First-principles data

formula, symmetry, method, heat of formation [eV/atom], expt.
tetragonal Ca₂ThS₃, P4/nmm, r²SCAN, -2.3, -
CrBr2, P42/mnm, r²SCAN+rVV10, -1.0, "CrBr2 (monoclinic, C2/m): formation enthalpy = -1.044 eV/atom (298 K)"
NaIr2Si2, I4/mmm, r²SCAN, -0.7, -
rhombohedral Ca₂Cu₁₂Al₅, R3̄m, r²SCAN, -0.2, -
orthorhombic K₂PdH₂, Fdd2, r²SCAN, -0.3, -
rhombohedral TlBa₂NbO₆, R3̄, HSE06, -2.4, -
LiGaGeO4, Imma, HSE06, -2.0, -
cubic ThBi, Fm3̄m, r²SCAN, -0.7, -
tetragonal Y₃Tl₄Ge, I4/mcm, r²SCAN, -0.5, -
tetragonal LiZn₂, I4₁/amd, r²SCAN, -0.2, -
orthorhombic Rb₂Zn(N₃)₄, Pca2₁, r²SCAN, 0.1, -
rhombohedral LuTaC, R3m, r²SCAN+rVV10, -0.5, -
NaPb2BiO6, R3, r²SCAN, -1.2, -
Tl3CuO2, C2/c, BEEF-vdW, -0.6, -
orthorhombic scandium oxide chloride, Pmmn, rev-vdW-DF2, -3.2, formation enthalpy = -957.3 kJ/mol (298 K)
tetragonal TlAg₂AlSe₄, I4̄, r²SCAN+rVV10, -0.5, -
orthorhombic YPaPoO₆, Cmcm, r²SCAN, -3.0, -
monoclinic Pr₂ScRhO₆, P2₁/c, r²SCAN, -3.0, -
monoclinic Na₅Bi₂H, Cm, r²SCAN, -0.4, -
trigonal silicon diiodide, P3̄m1, r²SCAN+rVV10, 0.0, -
orthorhombic LiNiGe₂, Pbam, r²SCAN, -0.2, -
cubic BaAuP, P2₁3, r²SCAN+rVV10, -1.0, -
tetragonal SrPt₂Ge₂, P4/nmm, r²SCAN+rVV10, -0.8, -
hexagonal Li₂SrTl₃, P6/mmm, r²SCAN, -0.3, -
monoclinic Rb₂AuNbS₄, P2₁/m, r²SCAN+rVV10, -1.2, -
tetragonal BaZnSbF, P4/nmm, r²SCAN+rVV10, -2.0, -
rhombohedral K₃Ag₃Bi₂, R3̄m, r²SCAN+rVV10, -0.3, -
monoclinic Be(OH)F, Cc, PBEsol, -2.3, -
tetragonal ordered Sr₁.₅Ca₀.₅Pt, P4̄m2, r²SCAN+rVV10, -0.7, -
trigonal BaGaSiH, P3̄m1, r²SCAN+D3, -0.5, -
laurionite-type barium hydroxide iodide, -, r²SCAN+rVV10, -2.1, -
hexagonal Ca₂ZnGe₃, P6₃/mmc, r²SCAN, -0.6, -